First-principles data

am-HfO₂ with a surface F concentration of 6.7 at./nm², N atom (bonded to 3 Si, and to Hf of the surface) of intact adsorbed trisilylamine, adsorption density 0.84 nm⁻² by r2SCAN+rVV10 (remark: one small patch, and a learned potential made the glass; the surface is metastable, as it has a lower form) -> N-Si bond length (min) 1.78 Å, largest bonded N–Si distance 1.79 Å, N–Hf(surf) bond length 2.54 Å, height above the topmost non-hydrogen atom of the adsorbate-free surface -1.0 Å
amorphous SiO2 with 1.4 free OH per nm², ligand transfer O* + GeF4 → O-GeF3* + F*, which hands F to a top Si atom (originally bonded to 4 O), 1.45 nm² cell by ωB97M-V//r2SCAN+rVV10 (remark: not checked against measurements; a higher saddle may lie on the way; one patch of a glass that a learned potential made; the saddle covers only a later part of the step; the saddle covers only part of the step; the site is in a strained three-membered ring; the surface is metastable, as it has a lower form) -> backward reaction barrier 2.01 eV
amorphous oxide with a metal composition of In:Ga:Zn = 4:1:1, O atom (bonded to 4 In; 3.17 Å from the defect) at interstitial H (charge +1; as a hydroxyl; nearest metals In at 2.6 Å, In at 2.7 Å, In at 2.7 Å, In at 3.0 Å and In at 3.1 Å) by DFT (r2SCAN) (remark: not checked against measurements; a learned potential made the glass; without the cell's charged background, about 0.2 eV higher per unit of positive charge; with the core hole its sign may differ) -> initial-state O 1s core-level binding energy shift relative to the O average in the defect-free film 0.43 eV, change in the atom's initial-state O 1s binding energy on introducing the defect 0.12 eV
amorphous gallium-zinc oxide (1:5 Ga:Zn), Zn atom (bonded to 5 O; 3.96 Å from the defect) at interstitial H (charge -1; as H on metal; nearest metals Zn at 1.7 Å, Zn at 2.0 Å, Zn at 2.4 Å, Zn at 2.5 Å and Zn at 2.9 Å) by DFT (r2SCAN) (remark: not checked against measurements; a learned potential made the glass; usually not the lowest form at this charge; without the cell's charged background, about 0.2 eV higher per unit of positive charge; with the core hole its sign may differ) -> initial-state Zn 1s core-level binding energy shift relative to the Zn average in the defect-free film -0.32 eV, change in the atom's initial-state Zn 1s binding energy on introducing the defect 0.05 eV